TiAuIn in F-43m, (001)-plane biaxial strain: +2% by r2SCAN → cell volume per atom 21 A^3/atom
TiZn<sub>2</sub>Si in P4/mmm, (001)-plane biaxial strain: +2% by r2SCAN → cell volume per atom 14 A^3/atom
AlB<sub>3</sub>As<sub>4</sub> in R3m by r2SCAN → cell volume per atom 16 A^3/atom
RuNiCu<sub>4</sub> in P4/mmm by HSE06 → cell volume per atom 12 A^3/atom
V<sub>2</sub>Cu<sub>3</sub>Ir<sub>3</sub> in P-6m2 by r2SCAN+SOC → cell volume per atom 13 A^3/atom
B3PAsSb in P3m1 by PET-MAD-S 1.6 (machine-learned potential) → cell volume per atom 14 A^3/atom
CaLu<sub>2</sub>AlO in P4/mmm by HSE12s → cell volume per atom 20 A^3/atom
Y<sub>2</sub>PdAg in P4/mmm by HSE06 → cell volume per atom 23 A^3/atom
ordered AgI<sub>0.75</sub>Cl<sub>0.25</sub> in Pm-3m by GFN1-xTB (tight binding) → cell volume per atom 27 A^3/atom
CuCoP in P4/nmm by r2SCAN+rVV10 → cell volume per atom 12 A^3/atom
Au₂S₃Te in Cc by PBEsol → cell volume per atom 23 A^3/atom
RhAg<sub>4</sub> in I4/m by PBEsol → cell volume per atom 16 A^3/atom